Computed values

Formula  System  Functional  Remark  Bond dissociation energy at 0 K [eV]
gas-phase dissociation CH2Ph → Ph + CH2  parent molecule: benzyl radical  ωB97M-V//ωB97X-D3(BJ)  not checked against measurements  5.30
gas-phase dissociation InH3(py) → InH2(py) + H  py: pyridine  r2SCAN-D4//ωB97X-D3(BJ)  not checked against measurements  3.01
the gas-phase dissociation BMe2(NHMe) → BMe(NHMe) + CH3  -  PBE0-D3(BJ)//ωB97X-D3(BJ)  not checked against measurements  4.25
gas-phase dissociation InCl2(OPh) → InCl(OPh) + Cl  -  PBE0-D3(BJ)//ωB97X-D3(BJ)  not checked against measurements  3.56
cleavage of the GaCl3–PH3 bond in gas-phase GaCl3(PH3)  -  ωB97M-V//ωB97X-D3(BJ)  not checked against measurements  0.64
gas-phase dissociation GeCl3(NEt2) → GeCl2(NEt2) + Cl  -  ωB97M-V//ωB97X-D3(BJ)  not checked against measurements  3.78
gas-phase dissociation SnH3Et → SnH3 + C2H5  -  CCSD(T)//ωB97X-D3(BJ)  not checked against measurements  2.77
cleavage of the TiF4–AsH3 bond in gas-phase TiF4(AsH3)  -  ωB97M-V//ωB97X-D3(BJ)  not checked against measurements  0.11
gas-phase dissociation (CH2SiCl2)2 → C2H3Cl4Si2 (SMILES Cl[Si]1(Cl)[CH][Si](Cl)(Cl)C1) + H  parent molecule: 1,1,3,3-tetrachloro-1,3-disilacyclobutane  ωB97M-V//ωB97X-D3(BJ)  not checked against measurements  4.24
the gas-phase dissociation YOF → YF + O  -  B2GP-PLYP-D3(BJ)//ωB97X-D3(BJ)  not checked against measurements  6.15
the gas-phase dissociation Zr(NMe2)3 → Zr(NMe2)2 + NMe2  -  ωB97M-V//ωB97X-D3(BJ)  not checked against measurements; a ground state's spin is unsure; spin-contaminated  3.84
cleavage of the CoBr2–Br bond in gas-phase CoBr3  -  ωB97M-V//ωB97X-D3(BJ)  not checked against measurements  1.02
cleavage of the HfBr2–Br bond in gas-phase HfBr3  -  CCSD(T)//ωB97X-D3(BJ)  not checked against measurements  4.42
gas-phase dissociation GaH3(SMe2) → GaH2(SMe2) + H  -  CCSD(T)//ωB97X-D3(BJ)  not checked against measurements  3.51
gas-phase dissociation SiMeI → SiI + CH3  -  B2GP-PLYP-D3(BJ)//ωB97X-D3(BJ)  not checked against measurements  2.94
cleavage of the CoCl2–NH2 bond in gas-phase CoCl2(NH2)  -  ωB97M-V//ωB97X-D3(BJ)  not checked against measurements  1.24